Calculated properties

Task: estimate the PBE result for the neutral point defect v_Al (site 3 of 3) in TiAl2 in Cmmm (simulation box of 36 atoms).
Answer: average outward displacement of the defect's nearest neighbors -0.010 angstrom and largest atomic shift in the host crystal 0.062 angstrom

Task: estimate the PBE+D3 result for the point defect I_Te (site 2 of 3) in Hg2Zn4Se3Te3 in P3m1 (substitution level 1/9).
Answer: computed electronic gap between occupied and empty levels 0.000 eV

Q: What does PBE give for WGeSi in I4mm (-1% biaxial strain in the (001) plane)?
A: The cell parameter a is 3.254 angstrom and the cell length c is 8.120 angstrom.

Q: What does PBEsol give for InAlO3 in R32 (remark: doubtful)?
A: The directional harmonic mean hole mass ⟨1/mh*⟩⁻¹ is 1.744 m₀.

Task: estimate the PBE+D3(BJ) result for the neutral point defect v_Mo (site 3 of 4) in Mo4S4Se3Te in P3m1 (simulation box of 36 atoms).
Answer: average outward displacement of the defect's nearest neighbors 0.020 angstrom and largest atomic shift in the host crystal 0.184 angstrom

Q: What does PBE give for BiVN2F2(010) surface in Cmmm (15.1-Å-thick slab)?
A: The computed band gap is 0.0 eV.

Task: estimate the PBEsol result for Fe4Co(100) surface in C2/m (10.4-Å-thick slab) (remark: doubtful).
Answer: specific surface energy 3.6 J/m^2

Task: estimate the PBEsol result for Ag2NiSn(100) surface in Pmn21 (4.6-Å-thick slab).
Answer: electron work function 4.4 eV

Task: estimate the r2SCAN result for Sn substituting for Si in Co2CrSi in Fm-3m (1 in 8) (remark: doubtful: the average over energy may be far from the value at the Fermi level itself, and can even change the other way).
Answer: spin polarization P close to the Fermi level 96.60 %

Task: estimate the PBE+D3(BJ) result for GaAlN2(110) surface in P4/mmm (16.6-Å-thick slab).
Answer: electron affinity (EA) 3.5 eV

Task: estimate the PBE+D3(BJ) result for CoNiO4 in P2/m.
Answer: magnetic moment 0.2 μB per atom

Task: estimate the PBEsol result for the neutral point defect v_Zr (site 2 of 3) in Zr6AlSiC4 in P-6m2 (simulation box of 36 atoms).
Answer: average outward displacement of the defect's nearest neighbors 0.166 angstrom and largest atomic shift in the host crystal 0.736 angstrom